layered hexagonal AlN alloyed with Gd (33.3% of the cation sublattice), flat layers imposed, in-plane cell vectors of the wurtzite phase's (0001) plane scaled by 0% biaxial strain, one special quasi-random Al₃₂Gd₁₆N₄₈ cell by r2SCAN meta-GGA (remark: the same calculation in HSE06 missed its lab check; 4f levels left out) => calculated band-gap energy (counting any defect levels) 1.96 eV
4H hexagonal LaErO3, stress-free, space group P1 by HSE06 on r2SCAN+rVV10 geometries (remark: not checked against measurements; the 4H hexagonal cell is probably only metastable; the 4H hexagonal cell is partly reconstructed; the 4H hexagonal cell's phonons weren't tested; 4f levels left out) => calculated band-gap energy 4.93 eV
anatase TiO2 with 1 In for Ti and 1 Ta for Ti in 8 formula units, lowest arrangement found, stress-free, space group P2 by DFT (PBEsol) (remark: not checked against measurements; its symmetry isn't settled) => calculated band-gap energy 2.08 eV
layered hexagonal (held flat) Al0.67Sc0.33N with Lu on 16.7% of the cation sites, stress-free, one quasi-random Al24Sc16Lu8N48 cell by HSE06 on r2SCAN+rVV10 geometries (remark: this method missed its lab check) => calculated band-gap energy (counting any defect levels) 2.17 eV
wurtzite GaN with 12.5% Ca and 12.5% Si on the cation sublattice, fully relaxed, one Ga₃₆Ca₆Si₆N₄₈ SQS, uniform switching through the layered hexagonal (P6_3/mmc) structure by HSE06 on r2SCAN+rVV10 geometries => calculated band-gap energy (at the transition state) 2.44 eV
w-AlN with 8.33% B on the cation sublattice, ordered as complete columns parallel to c, Al₄₄B₄N₄₈ cell at zero stress, uniform ferroelectric switching through the h-BN-like structure by HSE06 on r2SCAN+rVV10 geometries => calculated band-gap energy (at the transition state) 4.10 eV
perovskite phase of SrSnO₃, coherent (001) layer, biaxial misfit strain um = +1%, Pnma phase by r2SCAN+rVV10 (remark: not checked against measurements) => calculated band-gap energy 2.54 eV
Ce-doped monoclinic HfO₂ (P21/c) with 6.25% of cation sites substituted, epitaxially strained to the (001) plane of the polar phase at -1% biaxial strain, in its own lowest-energy orientation, single Hf₃₀Ce₂O₆₄ SQS by HSE06 on r2SCAN+rVV10 geometries (remark: not checked against measurements) => calculated band-gap energy (counting any defect levels) 4.25 eV
wurtzite AlN with 4.17% Mg and 4.17% Ti on the cation sublattice, stress-free, Al₄₄Mg₂Ti₂N₄₈ SQS supercell, one configuration by r2SCAN+rVV10 (remark: the same calculation in HSE06 missed its lab check) => calculated band-gap energy (counting any defect levels) 3.31 eV
rutile TiO₂, I212121 phase, (001) film, biaxial strain of +0.5% by HSE06 on r2SCAN+rVV10 geometries (remark: not checked against measurements; its symmetry isn't settled) => calculated band-gap energy 3.40 eV
layered hexagonal GaN alloyed with Y (16.7% of the cation sublattice), flat layers imposed, in-plane cell vectors of the wurtzite phase's (0001) plane scaled by +2% biaxial strain, one special quasi-random Ga₄₀Y₈N₄₈ cell by DFT-LDA (remark: the same calculation in HSE06 missed its lab check) => calculated band-gap energy (counting any defect levels) 1.58 eV
tetragonal Hf₀.₅Zr₀.₅O₂ in P42/nmc with Sn at 6.25% of the cation sites and uncompensated O vacancies at 1.56% of the O sites, stress-free, Hf₁₅Zr₁₅Sn₂O₆₃ SQS supercell, one configuration by DFT (PBEsol) (remark: not checked against measurements) => calculated band-gap energy (counting any defect levels) 2.78 eV
P21/c Hf₀.₅Zr₀.₅O₂ co-doped with 12.5% Y and 6.25% Ti on the cation sublattice, charge-compensated by vacancies on 3.12% of O sites, stress-free, Hf₁₃Zr₁₃Y₄Ti₂O₆₂ SQS supercell, one configuration by DFT (PBEsol) (remark: not checked against measurements) => calculated band-gap energy (counting any defect levels) 2.95 eV
layered hexagonal AlN alloyed with La (16.7% of the cation sublattice), flat layers imposed, in-plane cell vectors of the wurtzite phase's (0001) plane scaled by +1% biaxial strain, one special quasi-random Al₄₀La₈N₄₈ cell by HSE06 on r2SCAN+rVV10 geometries (remark: this method missed its lab check) => calculated band-gap energy (counting any defect levels) 3.20 eV
tetragonal (P42/nmc) Hf₀.₅Zr₀.₅O₂ co-doped with Y on 6.25% and Ge on 3.12% of the cation sites, with compensating vacancies on 1.56% of the O sites, stress-free, Zr₁₅Hf₁₄Y₂GeO₆₃ SQS supercell, one configuration by DFT-LDA (remark: not checked against measurements) => calculated band-gap energy (counting any defect levels) 4.11 eV
the 180° domain wall on (100) in tetragonal KNbO3, at -3% biaxial strain across the polar axis by HSE06 on r2SCAN+rVV10 geometries (remark: not checked against measurements) => calculated band-gap energy (of a single domain, on the supercell's k-mesh) 3.13 eV, calculated band-gap energy (with the walls, on the supercell's k-mesh) 3.12 eV, valence band maximum referenced to the monodomain VBM 0.00 eV, conduction band edge relative to a single domain's -0.01 eV
a parallel bilayer of HfS2 on H-MoTe2 in AbA CaB stacking, sites lettered from the bottom, anions in capitals, strained to a common lattice by HSE06 on r2SCAN+rVV10 geometries (remark: not checked against measurements) => calculated band-gap energy 0.19 eV
a 4-layer stack of WSe2 in AbA CaC AcA CaC stacking, sites lettered from the bottom, anions in capitals by HSE06 on r2SCAN+rVV10 geometries (remark: not checked against measurements) => calculated band-gap energy 1.65 eV
antipolar o-HfO₂ (Pbca) with 12.5% Fe cation substitution compensated by 3.12% vacancies on the O sublattice, stress-free, Hf₂₈Fe₄O₆₂ SQS supercell, one configuration by HSE06 on r2SCAN+rVV10 geometries (remark: not checked against measurements; an electronic state is unsure) => calculated band-gap energy (counting any defect levels) 3.82 eV
Ge-doped polar orthorhombic ZrO₂ (Pca2₁) with Ge on 6.25% of cation sites, epitaxially strained to the (001) plane of the polar phase at 0% biaxial strain, in its own lowest-energy orientation, single Zr₃₀Ge₂O₆₄ SQS by r2SCAN meta-GGA (remark: not checked against measurements) => calculated band-gap energy (counting any defect levels) 4.33 eV
ZrO₂ in the tetragonal P42/nmc structure with Ca replacing 6.25% of the cations, charge-balanced by vacancies on 3.12% of the O sites, epitaxially strained to the (111) plane of the polar phase at +2% biaxial strain, in its own lowest-energy orientation, single Zr₃₀Ca₂O₆₂ SQS by HSE06 on r2SCAN+rVV10 geometries (remark: not checked against measurements; the tetragonal cell is distorted, and is tetragonal only on average) => calculated band-gap energy (counting any defect levels) 5.50 eV
Mg-substituted wurtzite BeO (8.33% cation-site substitution), stress-free, Be₄₄Mg₄O₄₈ SQS supercell, one configuration by r2SCAN+rVV10 (remark: the same calculation in HSE06 missed its lab check) => calculated band-gap energy (counting any defect levels) 7.74 eV
wurtzite Al0.83Sc0.17N with Gd on 12.5% of the cation sites, stress-free, one quasi-random Al34Sc8Gd6N48 cell by HSE06 hybrid DFT (remark: this method missed its lab check; 4f levels left out) => calculated band-gap energy (counting any defect levels) 4.31 eV
P42/nmc-phase HfO₂ whose cation sites are 12.5% Ta and whose anion sites are 6.25% N, stress-free, Hf₂₈Ta₄O₆₀N₄ SQS supercell, one configuration by HSE06 on r2SCAN+rVV10 geometries (remark: not checked against measurements; the tetragonal cell is distorted, and is tetragonal only on average) => calculated band-gap energy (counting any defect levels) 4.65 eV
rock salt Al0.83Sc0.17N with In on 2.08% of the cation sites, stress-free, one quasi-random Al39Sc8InN48 cell by HSE06 on r2SCAN+rVV10 geometries (remark: this method missed its lab check) => calculated band-gap energy (counting any defect levels) 3.48 eV
Ce-doped polar orthorhombic ZrO₂ (Pca2₁) with Ce on 6.25% of cation sites, (111) film, biaxial strain ε = +3%, one Zr₃₀Ce₂O₆₄ quasirandom cell, lowest-lying unconstrained +P to −P path found, 32 f.u. by HSE06 on r2SCAN+rVV10 geometries => calculated band-gap energy (at the transition state) 4.00 eV
Ce-doped polar orthorhombic HfO₂ (Pca2₁) with Ce on 9.38% of cation sites, zero pressure, single Hf₂₉Ce₃O₆₄ SQS realization, lowest switching path found with all atoms free to move independently, 32 f.u. by HSE06 on r2SCAN+rVV10 geometries => calculated band-gap energy (at the transition state) 3.90 eV
m-phase ZrO₂ (P21/c), La dopant at 6.25% of cation sites, O vacancies at 1.56% (charge-compensating) and 1.56% (uncompensated) of O sites, stress-free, Zr₃₀La₂O₆₂ SQS supercell, one configuration by HSE06 hybrid DFT (remark: not checked against measurements) => calculated band-gap energy (counting any defect levels) 1.26 eV
tetragonal (P42/nmc) HfO2 with Sr on 3.12% of the cation sites and compensating vacancies on 1.56% of the O sites, clamped to the polar phase's (001) plane at -3% biaxial strain, in its own lowest orientation, one quasi-random Hf31SrO63 cell by HSE06 on r2SCAN+rVV10 geometries (remark: not checked against measurements; the tetragonal cell is distorted, and is tetragonal only on average) => calculated band-gap energy (counting any defect levels) 5.83 eV
polar orthorhombic (Pca21) HfO2 with Sn on 3.12% of the cation sites and uncompensated vacancies on 3.12% of the O sites, stress-free, one quasi-random Hf31SnO62 cell by HSE06 hybrid DFT (remark: not checked against measurements) => calculated band-gap energy (counting any defect levels) 2.48 eV
wurtzite GaN with Ca on 16.7% of the cation sites and Ti on 16.7% of the cation sites, (0001) film at +2% biaxial strain, one quasi-random Ga32Ca8Ti8N48 cell by HSE06 on r2SCAN+rVV10 geometries (remark: this method missed its lab check) => calculated band-gap energy (counting any defect levels) 2.64 eV
polar orthorhombic (Pca21) Hf0.5Zr0.5O2 with Sc on 6.25% of the cation sites and compensating vacancies on 1.56% of the O sites, stress-free, one quasi-random Hf15Zr15Sc2O63 cell, uniform polarization reversal with the polar and spacer layers swapping roles by HSE06 on r2SCAN+rVV10 geometries (remark: another path to the same state is lower) => calculated band-gap energy (at the transition state) 5.29 eV